First-principles data

Formula & Space group & System & Functional & Remark & Result \\
\hline
CuAl & C2/m & interstitial N next to a vacancy of Al, vacancy on the 4i Al site whose nearest neighbor is Cu at 2.50 Å, cell with β = 125° & r2SCAN + defect scattering theory & not checked against measurements; only metastable, as the same atoms are lower as a pair & isotropic average of the dilute-limit defect resistivity per at.% 29.9 μΩ cm per at.%; dilute-limit defect resistivity per at.% for current along a 37.4 μΩ cm per at.%; Δρ_0,b/c in the dilute limit 26.4 μΩ cm per at.%; specific residual resistivity along the c axis (dilute limit) 25.0 μΩ cm per at.% \\
MoO2Br2* → MoOBr2* + O* on Mo(321) precovered with 5.4 Al/nm² & - & 1.11 nm² of surface per periodic cell & RPBE//rev-vdW-DF2 & it may split as it lands & transition-state energy relative to the adsorbed reactant 0.29 eV \\
α-Al2O3(0001) (hydroxylated, bridging OH: 15.3 nm⁻²) & - & band of the torsion of OH bonded to Hf (one mode per cell) at the reacting site before the step O-H* + O-Hf(OH)3* → (O)2Hf(OH)2* + H2O (earlier: HfCl4 binds at O-H and loses Cl as HCl, then H2O replaces the grafted group's Cl with OH, releasing HCl (three times)), cell covering 1.4 square nanometres & rev-vdW-DF2 & not checked against measurements; less sure, as it couples to atoms that were held & infrared intensity I_⊥ (per cell, field perpendicular to the surface plane) 27 km/mol \\
elementary step SiIN(C(CH3)(NCH3))(CH3)* → SiN(C(CH3)(NCH3))(CH3)* + I* on CoSi2(110) with mixed Co/Si termination & - & - & harmonic transition-state theory on rev-vdW-DF2 & this method missed its lab check on barriers; the barrier may be too low, as DFT didn't follow the whole path & 200 °C forward rate constant, log10(k/s⁻¹) 9.3; 300 °C forward rate constant, log10(k/s⁻¹) 9.8; 400 °C forward rate constant, log10(k/s⁻¹) 10.2; log10 of the backward rate constant in site⁻¹ s⁻¹ at 300 °C and unit coverages 2.5 \\
hydrogen interstitial (H_i) in amorphous In-Ge oxide with In:Ge = 5:1 & - & mean across sites & HSE06 (relaxed in HSE06) & a learned potential made the glass; not checked against measurements; in r2SCAN it would probably ionise first at some sites & lowest barrier for a single H hop between metal atoms, charge state -1 0.80 eV \\
the gas-phase protolysis Hf(N(CH3)2)3Cp + N2H4 → Hf(N(CH3)2)3(NH2NH) + CpH & - & - & ωB97X-D3(BJ) & - & length of the reacting Hf–C bond in the first reactant 2.51 angstrom; Mayer bond order in reactant 1 of the Hf–C bond involved in the reaction 1.60; net charge on the Hf atom in reactant 1 by Hirshfeld partitioning 0.63 e; r(H-N) for the reacting bond of reactant 2 1.02 angstrom; Mayer bond order of the reacting H-N bond in the second reactant 0.99 \\
pristine (-111) facet of m-HfO2 & - & C atom (bonded to 3 H and C; one of 2 alike) of intact adsorbed acetone, surface concentration Γ = 0.76 nm⁻² & r2SCAN on r2SCAN+rVV10 geometries & a bond of the surface opens & ground-state q_Bader(C) 0.01 e; atoms-in-molecules (AIM) charge on C with the core vacancy present and its charge counted -1.12 e; increase in the adsorbate's Bader electron population with the core hole (an overestimate of the charge transfer) 0.21; difference between the highest and lowest initial-state C 1s shifts of like atoms 0.29 eV \\
Si0.5Ge0.5(100)-(2×1), with one Cl on each dimer atom & - & etch step Cl(g) → Cl (on its neighbour Si), with none of the surface's bonds parted (the first reaction of Cl• near the Ge-Si back bond of (*Si)2(*SiCl)GeCl), near the site: one Si atom starts bonded to Si at 2.35, Ge at 2.38, Ge at 2.40, Ge at 2.40 Å, 1.22 nm² cell & r2SCAN+rVV10 & one random arrangement of the alloy; without the halogen atom's spin-orbit coupling & ZPE contribution to the adsorption energy of the unreacted adsorbed state 0.01 eV \\